First-principles data

Formula & Functional & Result \\
\hline
germanium atom replacing sulfur in a free-standing 2H-MoS$_{2}$ monolayer & rev-vdW-DF2 & most stable charge with Fermi level in mid gap 0.00 e \\
W on Mo's site in free-standing monolayer 2H-MoTe2 & rev-vdW-DF2 & most stable charge with Fermi level in mid gap 0.00 e \\
Nb_W–H_ad complex in free-standing monolayer 2H-WSe$_{2}$ & rev-vdW-DF2 & most stable charge with Fermi level in mid gap 0.00 e \\
a vacancy of W beside a vacancy of S in free-standing monolayer 2H-WS2 & dielectric-dependent range-separated hybrid r2SCAN & most stable charge with Fermi level in mid gap 0.00 e; highest stable charge 1 e; lowest stable charge -2 e \\
vanadium on B's site in free-standing monolayer h-BN & rev-vdW-DF2 & most stable charge with Fermi level in mid gap 0.00 e \\